| Formula | Symmetry | Method | κ_lat along the a axis at 300 K from the phonon Boltzmann equation in r2SCAN [W m-1 K-1] | b-axis κl at T = 300 K obtained by solving the BTE with the r²SCAN functional [W m-1 K-1] | c-axis lattice thermal conductivity at 300 K from the Boltzmann transport equation with r2SCAN [W m-1 K-1] | Cutoff MFP giving half of the total lattice thermal conductivity at 300 K by the BTE with the r2SCAN meta-GGA [nm] | Isotropic average of the lattice thermal conductivity tensor at 300 K without isotopic disorder (phonon Boltzmann equation, r2SCAN meta-GGA) [W m-1 K-1] | Four-phonon scattering rate of heat-carrying phonons normalized to their total rate at 300 K (Boltzmann equation, r2SCAN functional) [%] |
|---|---|---|---|---|---|---|---|---|
| ordered CdIn₃SnAs₀.₅P₄.₅ | P1, #1 | r²SCAN+rVV10 | 20.49 | 19.85 | 19.25 | 426.5 | 20.43 | 18.7 |